Formula & Space group & Theory & G$_{Hill}$ [GPa] & Young's modulus (Voigt–Reuss–Hill average) [GPa] & Frequency of the highest optical mode at Γ in the computed cell [cm^-1] & Poisson's ratio (Hill) & Polycrystalline P-wave velocity [km s⁻¹] & Isotropic aggregate V$_{S}$ [km s⁻¹] \\
\hline
NaZn$_{2}$InS$_{4}$ & Cm & PBEsol & 14.45 & 39.28 & 341.8 & 0.359 & 4.206 & 1.972 \\